Simulation summary

MEAM (force field) run on Mn5Co (space group P-62m) finished: frequency of the lowest Γ-point optical mode (negative values denote imaginary frequencies) = 118.2 cm^-1
HISS run on (110)-oriented FeRhPdZn surface (space group F-43m), 4.2 Å thick layer finished: magnetization M = 1.05 μ_B/atom
GGA-PBEsol run on BaMgPt2Al (space group I-4m2) finished: electronic density of states near the Fermi level (within about 0.4 eV) = 0.445 states/eV per atom
r²SCAN run on MgLaSn (space group P6_3/mmc), Bi-for-Sn substitution (BiSn), 1-in-12 replacement finished: electronic density of states near the Fermi level (within about 0.4 eV) = 0.298 states/eV per atom
r²SCAN+D3(BJ)-ATM run on Hf2CN (space group R3m), Si-for-C substitution (SiC), 1-in-7 replacement finished: electronic density of states near the Fermi level (within about 0.4 eV) = 0.293 states/eV per atom
HSE run on (010)-oriented Ba2IrPdIn4 surface (space group Amm2), 11.3 Å thick layer finished: theoretical electronic band gap = 0.00 eV
PET-MAD-S 1.6 (machine-learned potential) run on (001)-oriented YScInN3 surface (space group P4/nmm), 13.9 Å thick layer finished: surface energy σ = 0.97 J/m²
GGA-PBEsol run on Ru5Rh, (100) slab, film thickness ca. 12 Å, Miller–Bravais indices {10-11} in the hexagonal parent, Co substitution at the outermost Ru positions finished: magnetization M = 0.21 μ_B/atom
r²SCAN run on (100)-oriented ZrMnPt2 surface (space group I-4m2), 5.9 Å thick layer finished: work function Φ = 4.38 eV
r²SCAN run on LaPtGe2 (space group P2_1/m) finished: electronic density of states near the Fermi level (within about 0.4 eV) = 0.366 states/eV per atom
vdW-DF-cx run on La2AgAl7 (space group P-4m2), Sn-for-Al substitution (SnAl) (site 2 of 5), 1-in-28 replacement (remark: doubtful: it includes the strain energy of another functional's geometry) finished: substitution energy E_sub = 0.45 eV
GGA-PBEsol run on Sr3Al2Si2 (space group Immm), (010) surface, 11.9 Å film finished: work function Φ = 3.35 eV
MACE-MPA-0 (machine-learned potential) run on (10-10)-oriented Ni7Cu2 surface (space group P-62m), 17.6 Å thick layer finished: surface energy σ = 1.97 J/m²
SCAN run on Sr5Pb3O8 (space group Imm2) (remark: doubtful: it includes the strain energy of another functional's geometry) finished: formation energy from the elements = -2.36 eV per atom
PET-OMAD-S (machine-learned potential) run on Pb7S2Se3Te2 (space group P-1), Bi-for-Se substitution (BiSe) (site 1 of 2), 1-in-6 replacement finished: substitution energy E_sub = 1.63 eV
PET-OMat-S (machine-learned potential) run on HfTi2Zn3 (space group P4/mmm), (101) surface, 12.0 Å film finished: surface energy σ = 1.75 J/m²
GGA-PBEsol run on (110)-oriented Gd2Ge2O7 surface (space group C2/m), 5.5 Å thick layer finished: average nearest-neighbor distance = 1.835 Å, vertical distance between the film's topmost and bottommost nuclei = 4.358 Å, minimum distance between any two atoms = 1.737 Å
HSE run on Ba2HgAsBi (space group Cc) finished: theoretical energy of the lowest unoccupied state relative to the highest occupied state = 0.018 eV
DFT-LDA run on ScAgP2Se6 (space group P-31c), atomically thin sheet, layer number N = 1 finished: ionization energy = 5.77 eV
GGA-PBEsol run on HgTe (space group P4_2/mnm) finished: crystal density = 7.435 g/cm3, average nearest-neighbor distance = 2.794 Å, unit-cell edge length a = 7.982 Å, lattice constant c = 4.602 Å, Hg–neighbour distance averaged over the 4 closest atoms = 2.832 Å; vs expt.: HgTe (F-43m): density = 8.17 g/cm³
PET-MAD-S 1.6 (machine-learned potential) run on (110)-oriented Heusler ScPd2Al surface, 11.1 Å thick layer finished: surface energy σ = 1.38 J/m²
DFT-LDA run on (11-20)-oriented InGeTe2 surface (space group R-3m), 6.4 Å thick layer (remark: doubtful: it includes the strain energy of another functional's geometry) finished: surface energy σ = 0.53 J/m²
r²SCAN run on Sr4Mg5La (space group P4/mmm) finished: atomic volume = 35.7 Å³/atom
r²SCAN run on PtGaS (space group P2_1) (remark: doubtful) finished: electron band mass = 0.54 m_0